crystal	symmetry	case	functional	remark	result	expt.
Ta3C2	P4/mbm	-	hybrid DFT (HSE06)	-	density of states within about 0.4 eV of the Fermi energy 0.322 states/eV per atom; highest zone-center phonon frequency of the computed cell 579.2 1/cm	-
FeTaSe3	P21/m	-	rVV10	not the ground state	density of states within about 0.4 eV of the Fermi energy 0.572 states/eV per atom; spin polarization near the Fermi level 11.30 %; shear modulus (VRH average) 21.73 GPa; VRH Young's modulus 55.49 GPa; highest zone-center phonon frequency of the computed cell 292.8 1/cm; largest atomic spin magnetic moment 1.654 μ_B	-
Ca3LaAl8	P3m1	-	DFT (r2SCAN)	-	density of states within about 0.4 eV of the Fermi energy 0.484 states/eV per atom	-
Au3Ga	Pm-3m	-	hybrid DFT (HSE06)	-	density of states within about 0.4 eV of the Fermi energy 0.296 states/eV per atom; highest zone-center phonon frequency of the computed cell 157.9 1/cm	-
VMoNi10	P-1	-	DFT-PBEsol	-	density of states within about 0.4 eV of the Fermi energy 1.062 states/eV per atom; shear modulus (VRH average) 104.5 GPa; VRH Young's modulus 274.1 GPa; highest zone-center phonon frequency of the computed cell 293.9 1/cm; alloy formation enthalpy from the C2/m parent compounds VNi5 and MoNi5 0.445 meV/atom; ν_VRH 0.312	-
Ga2Al3O8	C2/m	(010) biaxial strain, ε = -2%	hybrid DFT (HSE06)	-	density of states within about 0.4 eV of the Fermi energy 0.262 states/eV per atom; energy difference ΔE with respect to the unstrained lattice 9.004 meV/atom; avg. in-plane stress (+ = tension) -7.638 GPa	-
YScB4	Pmma	superlattice period 2 + 2	DFT-PBEsol	-	density of states within about 0.4 eV of the Fermi energy 0.338 states/eV per atom; shear modulus (VRH average) 172.9 GPa; VRH Young's modulus 395.1 GPa; ν_VRH 0.143; longitudinal sound velocity vl (polycrystalline) 9.592 km s⁻¹; isotropic aggregate VS 6.193 km s⁻¹	-
WAsO4	Amm2	-	DFT (r2SCAN)	-	density of states within about 0.4 eV of the Fermi energy 0.380 states/eV per atom; highest zone-center phonon frequency of the computed cell 966.2 1/cm	-
CuIn2	Fm-3m	-	r2SCAN+D3(BJ)	-	density of states within about 0.4 eV of the Fermi energy 0.315 states/eV per atom	-
TaTiCo4Al4	Cmmm	-	DFT (LDA)	-	density of states within about 0.4 eV of the Fermi energy 0.903 states/eV per atom; spin polarization near the Fermi level -35.74 %; largest atomic spin magnetic moment 1.304 μ_B	-
TaTiN2	P31m	-	DFT (r2SCAN)	-	density of states within about 0.4 eV of the Fermi energy 0.372 states/eV per atom	-
Zn2Hf2BiSb	Imma	-	hybrid DFT (HSE06)	-	density of states within about 0.4 eV of the Fermi energy 0.326 states/eV per atom; alloy formation enthalpy from the P4/nmm parent compounds ZnHfBi and ZnHfSb 5.604 meV/atom	-
HfVGe	P4/nmm	-	WC	-	density of states within about 0.4 eV of the Fermi energy 0.465 states/eV per atom	-
NbZr3Ti2N6	P-3m1	-	HSE12	-	density of states within about 0.4 eV of the Fermi energy 0.311 states/eV per atom	-
TaTi2C3	P4/nmm	-	DFT-PBEsol	-	density of states within about 0.4 eV of the Fermi energy 0.247 states/eV per atom	-
Ca2PdPt3	R-3m	-	hybrid DFT (HSE06)	-	density of states within about 0.4 eV of the Fermi energy 0.456 states/eV per atom	-
Ta4Nb2Mo3W3	I4/mmm	-	DFT-PBEsol	-	density of states within about 0.4 eV of the Fermi energy 0.717 states/eV per atom; shear modulus (VRH average) 84.57 GPa; VRH Young's modulus 228.1 GPa; highest zone-center phonon frequency of the computed cell 250.0 1/cm; alloy formation enthalpy from the P4/mmm parent compounds Ta2NbMo3 and Ta2NbW3 1.398 meV/atom; ν_VRH 0.348	-
ZrSn3TeSe7	Pm	-	rev-vdW-DF2	-	density of states within about 0.4 eV of the Fermi energy 0.410 states/eV per atom	-
Sr2LaFe3O9	P-3m1	-	r2SCAN+rVV10	-	density of states within about 0.4 eV of the Fermi energy 0.218 states/eV per atom; spin polarization near the Fermi level -10.11 %; largest atomic spin magnetic moment 3.414 μ_B	Sr2LaFe3O9 (phase not stated): ordered moment = 2.8 μB (for Fe, Fe5+ site, charge-ordered state, approximate, neutron diffraction)
Mo2SnPb3	Fmm2	-	DFT-PBEsol	-	density of states within about 0.4 eV of the Fermi energy 0.584 states/eV per atom; shear modulus (VRH average) 69.16 GPa; VRH Young's modulus 172.3 GPa; highest zone-center phonon frequency of the computed cell 195.3 1/cm; alloy formation enthalpy from the I4/mcm parent compounds MoSn2 and MoPb2 9.206 meV/atom; ν_VRH 0.245	-
Nb8AsP7	Cmm2	-	N12	-	density of states within about 0.4 eV of the Fermi energy 0.234 states/eV per atom	-
PtTiNb2S8	P3m1	-1.2% biaxial strain in the (0001) plane	HSE06+D3(BJ)	-	density of states within about 0.4 eV of the Fermi energy 0.269 states/eV per atom; energy difference ΔE with respect to the unstrained lattice 3.469 meV/atom; avg. in-plane stress (+ = tension) -2.724 GPa	-
B5AlAs2Sb4	P3m1	-	DFT-PBEsol	-	density of states within about 0.4 eV of the Fermi energy 0.185 states/eV per atom	-
LaScN2	Cmmm	keeping the YScN2 lattice	hybrid DFT (HSE06)	-	density of states within about 0.4 eV of the Fermi energy 0.063 states/eV per atom	-
Ba3Ti2Se6	I4/mmm	keeping the Ba3Ti2S6 lattice	MS-B86bl	doubtful: the cells may be in different spin or electronic states, so their differences needn't come from the stated change	density of states within about 0.4 eV of the Fermi energy 0.556 states/eV per atom	-
beta-divanadium nitride	P-31m	-	r2SCAN+rVV10	-	density of states within about 0.4 eV of the Fermi energy 0.575 states/eV per atom	-
ordered CaHf0.5Zr0.5Sb0.5P1.5	Pm	-	DFT-PBEsol	-	density of states within about 0.4 eV of the Fermi energy 0.223 states/eV per atom; shear modulus (VRH average) 46.59 GPa; VRH Young's modulus 116.7 GPa; highest zone-center phonon frequency of the computed cell 319.1 1/cm; alloy formation enthalpy from the P2/m parent compounds Ca2HfZrSb4 and Ca2HfZrP4 40.43 meV/atom; ν_VRH 0.252	-
AgSbAsF12	P1	-	r2SCAN+D3(BJ)	-	density of states within about 0.4 eV of the Fermi energy 0.201 states/eV per atom; highest zone-center phonon frequency of the computed cell 749.7 1/cm; alloy formation enthalpy from the P-1 parent compounds AgSb2F12 and AgAs2F12 1.040 meV/atom	-
ordered Ge0.5Si5.5C	R3m	under uniaxial strain of -2.4% in the [0001] direction, other dimensions fixed	DFT-PBEsol	-	density of states within about 0.4 eV of the Fermi energy 0.122 states/eV per atom; energy difference ΔE with respect to the unstrained lattice 7.921 meV/atom; σ_uniaxial (tensile > 0) -6.219 GPa	-
ordered SrSnAs0.25P0.75	Cm	-	DFT (r2SCAN)	doubtful	density of states within about 0.4 eV of the Fermi energy 0.370 states/eV per atom	-
TiV3NiZn	I4/mmm	-	HSEsol	-	density of states within about 0.4 eV of the Fermi energy 0.596 states/eV per atom	-
NaAg2PoF	P4/mmm	-	DFT (r2SCAN)	-	density of states within about 0.4 eV of the Fermi energy 0.087 states/eV per atom	-